Simulation summary

Q: What does r2SCAN with spin–orbit coupling give for beta-BW (remark: not checked against measurements)?
A: The squared Drude plasma frequency (ħω_p)² along a is 40.3 eV², the bb component of the squared intraband plasma frequency, (ħω_p,bb)² is 51.1 eV² and the squared Drude plasma frequency (ħω_p)² along c is 64.7 eV².

Q: What does r2SCAN with spin–orbit coupling give for AlCNb2 MAX phase (No. 194) (remark: not checked against measurements)?
A: The squared Drude plasma frequency (ħω_p)² along a is 30.8 eV² and the squared Drude plasma frequency (ħω_p)² along c is 5.79 eV².